First-principles data

r2SCAN gives a Liᵢ center in monoclinic Ga₂O₃ a distance from the Li atom to its nearest neighbour, O (charge +1) of 1.76 Å.